Crystal; Space group; Case; Method; Result; observed
GeO; P4/nmm; -; HSE06+BSE; "reflectance at 589 nm 25.34 %; index of refraction at 589 nm 3.027"; GeO (amorphous): refractive index = 1.78
H4NiO2I2; Pmna; at 2.5 GPa; rev-vdW-DF2; "reflectance at 589 nm 25.43 %; index of refraction at 589 nm 2.333; k (589 nm) 1.186; k (193 nm) 1.212"; -